Computed values

ordered Hf₀.₅Zr₀.₅GeO₄ (P422) | MACE-MPA-0 (machine-learned potential) | C44 59.59 GPa | max. Γ phonon freq. (computed cell) 744.7 cm-1 | Poisson's ratio from the Hill-averaged bulk and shear moduli 0.349 | longitudinal sound velocity v_l (polycrystalline) 6.743 km s⁻¹ | transverse elastic wave velocity in the polycrystal 3.248 km s⁻¹ | θ_D from elastic constants 495.4 K
HgZn4S5 (R3m) | SevenNet-0 (machine-learned potential) | C44 21.87 GPa
FeSbO4 (I41md) | CHGNet 0.3.0 (machine-learned potential) | C44 56.06 GPa | Poisson's ratio from the Hill-averaged bulk and shear moduli 0.309 | longitudinal sound velocity v_l (polycrystalline) 6.008 km s⁻¹ | transverse elastic wave velocity in the polycrystal 3.156 km s⁻¹ | θ_D from elastic constants 465.2 K
ordered Sn₀.₁₂₅Si₀.₈₇₅C (R3m) | SevenNet-0 (machine-learned potential) | C44 97.86 GPa | Poisson's ratio from the Hill-averaged bulk and shear moduli 0.263 | Vickers hardness (empirical model) 16.34 GPa